Simulation summary

monoclinic VAl2Cl8 in No. 15 | PBEsol+DMFT | largest local d moment surviving at long times in the paramagnet: 2.961 μB | largest instantaneous d-shell magnetic moment: 3.037 μB